formula, space group, case, functional, remark, result
CdRh₂La₂, "P4/mbm, No. 127", DFT-r2SCAN optimised crystal structure, r2SCAN with spin–orbit coupling + Boltzmann transport with a constant mean free path, the same calculation in r2SCAN missed its lab check, apparent carrier concentration from the magnitude of the mean Hall coefficient at 295 K 2.13 ×10²² cm⁻³; Hall mobility μ_H at 295 K per nanometer of mean free path 1.20 cm² V⁻¹ s⁻¹
4H-SiC(0001):H (one Si–H bond per topmost Si), -, "reaction Si-H* + MoOCl4 → Si-MoOCl3* + HCl, 10 Pa gas pressure, 0.98 nm² cell", transition-state theory on rev-vdW-DF2//r2SCAN+rVV10, this method missed its lab check on sticking probabilities; a lower path may exist; a spin crossing wasn't calculated; a structure isn't fully relaxed; an electron probably moves on adsorption; on the hexagonally stacked one of this polytype's two terraces; the product isn't quite the equation's; with estimated vibrations, "log10 of the net rate per site in s⁻¹ at 150 °C, for this reaction in the absence of competing ones -26.6; log10 of the net rate per site in s⁻¹ at 250 °C, for this reaction in the absence of competing ones -21.7; log10 of the net rate per site in s⁻¹ at 350 °C, for this reaction in the absence of competing ones -18.3; log10 of the net rate per site in s⁻¹ at 450 °C, for this reaction in the absence of competing ones -15.9"